{"formula": "a-InZnO (In:Zn = 2:1)", "case": "In atom (bonded to 5 O; 3.51 Å from the defect) at interstitial H (charge +1; as a hydroxyl; nearest metals In at 2.7 Å, In at 2.8 Å, Zn at 2.8 Å, In at 2.9 Å and In at 3.1 Å)", "xc": "LAK on r²SCAN geometries", "remark": "such values missed their lab check, which had only other elements; a learned potential made the glass", "¹¹⁵In quadrupolar coupling constant C_Q [MHz]": -119}
{"formula": "a-InZnO (In:Zn = 5:1)", "case": "In atom (neighbours O at 2.04, 2.08, 2.32, 2.38 and 2.52 Å; H at 1.87 Å; nearest metal In at 3.09 Å; 1.87 Å from the defect) at interstitial H (charge -1; as H on metal; nearest metals In at 1.9 Å, In at 1.9 Å, In at 2.3 Å, In at 3.0 Å and Zn at 3.6 Å)", "xc": "r2SCAN", "remark": "such values missed their lab check, which had only other elements; a learned potential made the glass; usually not the lowest form at this charge", "¹¹⁵In quadrupolar coupling constant C_Q [MHz]": 281, "quadrupolar asymmetry": 0.20}
{"formula": "amorphous-phase InGaZnO4", "case": "In atom (bonded to 5 O; 3.83 Å from the defect) at an O vacancy holding two H (charge 0; as one H on metal and a hydroxyl; the missing O was bonded to 3 In; nearest metals In at 2.0 Å, In at 2.2 Å, In at 2.3 Å, Zn at 3.0 Å and In at 3.2 Å)", "xc": "r2SCAN", "remark": "such values missed their lab check, which had only other elements; a learned potential made the glass; includes a lasting rearrangement of the glass", "¹¹⁵In quadrupolar coupling constant C_Q [MHz]": 339, "quadrupolar asymmetry": 0.57}
{"formula": "a-InZnO (In:Zn = 1:2)", "case": "In atom (bonded to 5 O at 2.07 to 2.19 Å), pristine, quenched model 3", "xc": "LAK on r²SCAN geometries", "remark": "such values missed their lab check, which had only other elements; a learned potential made the glass", "¹¹⁵In quadrupolar coupling constant C_Q [MHz]": 284}
{"formula": "a-InGaO (In:Ga = 2:1)", "case": "In atom (neighbours O at 2.11, 2.14, 2.22, 2.25, 2.28 and 2.29 Å; nearest metal Ga at 3.14 Å; 2.23 Å from the defect) at an O vacancy (charge +2; the missing O was bonded to 2 In and 1 Ga; nearest metals In at 2.2 Å, In at 2.2 Å, Ga at 2.9 Å, In at 3.1 Å and Ga at 3.2 Å)", "xc": "HSE06 on r²SCAN geometries", "remark": "such values missed their lab check, which had only other elements; a learned potential made the glass", "¹¹⁵In quadrupolar coupling constant C_Q [MHz]": 199, "quadrupolar asymmetry": 0.73}
{"formula": "amorphous In-Ga-Zn oxide (In:Ga:Zn = 10:1:1)", "case": "In atom (bonded to 5 O and 1 H; to 5 O without the defect; 1.97 Å from the defect) at interstitial H (charge -1; as H on metal; nearest metals In at 1.9 Å, In at 2.0 Å, Zn at 2.5 Å, In at 3.0 Å and In at 3.6 Å)", "xc": "HSE06 on r²SCAN geometries", "remark": "such values missed their lab check, which had only other elements; a learned potential made the glass; usually not the lowest form at this charge", "¹¹⁵In quadrupolar coupling constant C_Q [MHz]": 203}
{"formula": "a-In–Ga–Zn–O with cation ratio In:Ga:Zn = 2:1:2", "case": "In atom (bonded to 5 O at 2.11 to 2.20 Å), pristine, quenched model 5", "xc": "r²SCAN with semicore states", "remark": "such values missed their lab check, which had only other elements; a learned potential made the glass; the sign means little, as η is near 1", "¹¹⁵In quadrupolar coupling constant C_Q [MHz]": 223}
{"formula": "a-InZnO (In:Zn = 1:1)", "case": "In atom (bonded to 6 O at 2.08 to 2.27 Å), pristine, quenched model 7", "xc": "LAK on r²SCAN geometries", "remark": "such values missed their lab check, which had only other elements; a learned potential made the glass", "¹¹⁵In quadrupolar coupling constant C_Q [MHz]": -212}
{"formula": "a-In–Ga–Zn–O with cation ratio In:Ga:Zn = 2:3:1", "case": "In atom (bonded to 5 O and 1 H; to 5 O without the defect; 1.99 Å from the defect) at interstitial H (charge -1; as H on metal; nearest metals Ga at 1.9 Å, Ga at 2.0 Å, In at 2.0 Å, Zn at 2.6 Å and In at 3.3 Å)", "xc": "r2SCAN", "remark": "such values missed their lab check, which had only other elements; a learned potential made the glass; usually not the lowest form at this charge", "¹¹⁵In quadrupolar coupling constant C_Q [MHz]": -119, "quadrupolar asymmetry": 0.37}
{"formula": "a-In–Ga–Zn–O with cation ratio In:Ga:Zn = 2:1:3", "case": "In atom (bonded to 5 O; to 4 O without the defect; 2.11 Å from the defect) at an O vacancy (charge +2; the missing O was bonded to 3 In and 1 Zn; nearest metals In at 2.1 Å, In at 2.4 Å, In at 2.7 Å, Zn at 2.8 Å and Zn at 3.4 Å)", "xc": "HSE06 on r²SCAN geometries", "remark": "such values missed their lab check, which had only other elements; a learned potential made the glass; includes a lasting rearrangement of the glass", "¹¹⁵In quadrupolar coupling constant C_Q [MHz]": -338}
{"formula": "a-In–Ga–Zn–O with cation ratio In:Ga:Zn = 3:2:1", "case": "In atom (with a share of the trapped electrons; neighbours O at 2.06, 2.20, 2.25, 2.26 and 2.42 Å; nearest metal In at 2.93 Å; 3.33 Å from the defect) at an O vacancy holding one H (charge -1; as H on metal; the missing O was bonded to 2 In and 1 Ga; nearest metals Ga at 1.9 Å, In at 2.3 Å, In at 2.3 Å, In at 3.3 Å and In at 3.5 Å)", "xc": "LAK on r²SCAN geometries", "remark": "such values missed their lab check, which had only other elements; a learned potential made the glass; it may ionize in a larger cell; metals trap two of the electrons, and in HSE06 such forms are almost never as stable as charge +1", "¹¹⁵In quadrupolar coupling constant C_Q [MHz]": -171, "quadrupolar asymmetry": 0.69}
{"formula": "a-InGaO (In:Ga = 3:1)", "case": "In atom (bonded to 4 O at 2.00 to 2.22 Å), pristine, quenched model 7", "xc": "LAK on r²SCAN geometries", "remark": "such values missed their lab check, which had only other elements; a learned potential made the glass", "¹¹⁵In quadrupolar coupling constant C_Q [MHz]": -413}
{"formula": "a-InGaO (In:Ga = 1:1)", "case": "In atom (bonded to 6 O; to 5 O without the defect; 2.61 Å from the defect) at interstitial H (charge -1; as a hydroxyl; nearest metals Ga at 2.6 Å, In at 2.6 Å, In at 2.6 Å, Ga at 3.1 Å and In at 3.2 Å)", "xc": "r2SCAN", "remark": "such values missed their lab check, which had only other elements; a learned potential made the glass; it may ionize in a larger cell; metals trap two of the electrons, and in HSE06 such forms are almost never as stable as charge +1; includes a lasting rearrangement of the glass", "¹¹⁵In quadrupolar coupling constant C_Q [MHz]": 188, "quadrupolar asymmetry": 0.53}
{"formula": "amorphous In-Ga-Zn oxide (In:Ga:Zn = 2:1:1)", "case": "In atom (bonded to 7 O; 3.72 Å from the defect) at an O vacancy holding one H (charge -1; as H on metal; the missing O was bonded to 1 In and 2 Ga; nearest metals Ga at 1.9 Å, Ga at 2.0 Å, In at 2.3 Å, In at 3.0 Å and Zn at 3.5 Å)", "xc": "r2SCAN", "remark": "such values missed their lab check, which had only other elements; a learned potential made the glass; it may ionize in a larger cell; metals trap two of the electrons, and in HSE06 such forms are almost never as stable as charge +1", "¹¹⁵In quadrupolar coupling constant C_Q [MHz]": -265, "quadrupolar asymmetry": 0.65}
{"formula": "a-InGaO (In:Ga = 1:2)", "case": "In atom (bonded to 5 O at 2.06 to 2.21 Å), pristine, quenched model 3", "xc": "r²SCAN with semicore states", "remark": "such values missed their lab check, which had only other elements; a learned potential made the glass", "¹¹⁵In quadrupolar coupling constant C_Q [MHz]": -135}
{"formula": "a-In–Ga–Zn–O with cation ratio In:Ga:Zn = 5:1:3", "case": "In atom (bonded to 6 O; 3.61 Å from the defect) at an O vacancy holding one H (charge -1; as H on metal; the missing O was bonded to 1 In, 1 Ga and 1 Zn; nearest metals Zn at 1.5 Å, In at 2.1 Å, Ga at 2.5 Å, Zn at 3.3 Å and Zn at 3.4 Å)", "xc": "r2SCAN", "remark": "such values missed their lab check, which had only other elements; a learned potential made the glass; it may ionize in a larger cell; metals trap two of the electrons, and in HSE06 such forms are almost never as stable as charge +1; the sign means little, as η is near 1", "¹¹⁵In quadrupolar coupling constant C_Q [MHz]": 119, "quadrupolar asymmetry": 0.95}